First-principles data

Y(TeO3)F (P21/m) by r2SCAN meta-GGA => energy above the convex hull 26 meV atom⁻¹, atomisation energy per atom 5.29 eV per atom, ρ 4.45 g/cm3, formation energy E$_{f}$ calculated with spin–orbit coupling (SOC) -2.654 eV per atom